Q: What does hybrid DFT (HSE06) give for CsLi2(OH)3 (P21/m)?
A: The calculated band-gap energy is 5.9 eV.

Task: estimate the DD-r2SCANH with spin-orbit coupling result for Sb2C4O5F12 (C2/c).
Answer: calculated band-gap energy 9.8 eV

Q: What does hybrid DFT (HSE06) give for Fe(C4H8O2)Cl2·2H2O (P21/c)?
A: The calculated band-gap energy is 4.1 eV.

Task: estimate the DFT (r2SCAN) result for LiAgO2 (P21/c).
Answer: calculated band-gap energy 1.0 eV

Q: What does GW (G0W0@HSE06) give for niningerite (MgS)?
A: The calculated band-gap energy is 5.0 eV.

Q: What does hybrid DFT (HSE06) give for GdAuTe2 (P-421m)?
A: The calculated band-gap energy is 0.9 eV.

Q: What does DFT (r2SCAN) give for Ba3CaN2F2 (Cm)?
A: The calculated band-gap energy is 1.6 eV.

Task: estimate the r2SCAN+U result for MnSeO3 (Pnma).
Answer: calculated band-gap energy 3.7 eV